Simulation summary

DFT (r2SCAN) gives a Si dangling bond (backed by two Ge and one O) with added CH3 near the interface of HfO2/SiO2 on Si0.75Ge0.25(001) strained to Si (0.4 Å into the Si$_{0.75}$Ge$_{0.25}$ from interface 4, lower (001) face of Si$_{0.75}$Ge$_{0.25}$ against SiO$_2$) (remark: one site in one model; the site was built around H, so may be tight; a lower structure may be missing; not checked against measurements) a passivation reaction energy (negative if exothermic) exchanging atoms with graphite and H2 molecules (Fermi level at mid-gap of Si0.75Ge0.25) of -2.33 eV and a passivation reaction energy (negative if exothermic) from CH4, releasing 1/2 H2 (Fermi level at mid-gap of Si0.75Ge0.25) of -1.09 eV.